Computed values

GeSi2 (space group C2/m, monoclinic), uniaxial [100] strain of +3% by GFN1-xTB (tight binding) -> volume 23.1 Å³/atom
Fe4CoMn2Ni (space group R3m, rhombohedral) by MACE-MPA-0 (machine-learned potential) -> volume 11.3 Å³/atom
ordered Ta0.5Nb0.5P (space group Imm2, orthorhombic) by PET-MAD-S 1.6 (machine-learned potential) -> volume 15.9 Å³/atom
FeB-type TiSi (space group Pnma, orthorhombic), -2.4% equibiaxial strain in (100) by PBE -> volume 14.6 Å³/atom
Pt4Zn3Ga3 (space group P2/m, monoclinic) by PET-OMAD-S (machine-learned potential) -> volume 16.0 Å³/atom
PbGeAs2 (space group P3m1, trigonal) by PBE+D3(BJ) -> volume 29.8 Å³/atom
Hf5Si3 (space group P63/mcm, hexagonal) by PBEsol -> volume 18.0 Å³/atom
La2MnAlO6 (space group P4/mmm, tetragonal) by PET-OMat-S (machine-learned potential) -> volume 11.6 Å³/atom
ordered W0.25Mo0.75Se2 (space group P-6m2, hexagonal), uniaxial [1-100] strain of -1% by PET-MAD-S 1.6+D3(BJ) (machine-learned potential) -> volume 20.6 Å³/atom
RuNi3Ge2Si2 (space group Pm), -3% biaxial strain in the (001) plane by revTPSS -> volume 12.4 Å³/atom
VWO5 (space group I4mm, tetragonal) by PBE -> volume 16.9 Å³/atom
Fe2CoNi2 (space group R-3m, rhombohedral), +0.75% equibiaxial strain in (0001) by PBEsol -> volume 10.8 Å³/atom